Computed values

Compound & Space group & System & Theory & Result & experiment \\
\hline
Sn2Pd3Ge & R-3m & - & PBEsol & density of states within about 0.2 eV of the Fermi level 0.401 states/eV per atom & - \\
TiTaCo6 & P4/mmm & - & PBE & density of states within about 0.2 eV of the Fermi level 1.145 states/eV per atom & - \\
Ti2IrPdSi4 & Pm & +1.5% uniaxial strain along [010], other dimensions held & r2SCAN & density of states within about 0.2 eV of the Fermi level 0.484 states/eV per atom; energy relative to the unstrained cell 2.541 meV/atom; uniaxial stress, positive in tension 3.903 GPa & - \\
Rb2Sn2O5 & P4/mmm & - & LAK & density of states within about 0.2 eV of the Fermi level 0.049 states/eV per atom & - \\
SrNb2C2 & P2/m & - & PBEsol & density of states within about 0.2 eV of the Fermi level 0.577 states/eV per atom & - \\
TaNbRu5Co & Immm & +3% uniaxial strain along [100] & PBE & density of states within about 0.2 eV of the Fermi level 1.202 states/eV per atom; energy relative to the unstrained cell 12.26 meV/atom; uniaxial stress, positive in tension 8.715 GPa & - \\
Zr3CN & R3c & +2% biaxial strain in the (10-10) plane & PBEsol & density of states within about 0.2 eV of the Fermi level 0.742 states/eV per atom & - \\
bcc Fe & Im-3m & - & PBE & density of states within about 0.2 eV of the Fermi level 0.956 states/eV per atom; mean Fermi velocity 3.909 10⁵ m/s; spin polarisation near the Fermi level 45.61 %; shear modulus (Hill average) 79.60 GPa; Young's modulus (Hill average) 210.0 GPa; elastic constant C11 275.0 GPa & shear modulus 81.6 GPa (bcc), Young's modulus 210 GPa (99% Fe), C11 233 GPa (bcc, single crystal, 298 K) \\